formula  case  theory  shortest bond from adsorbate Si to surface Cu [Å]
SiH₃ on the bare copper (111) surface  molecularly adsorbed at 1.14 per nm²  rev-vdW-DF2  2.43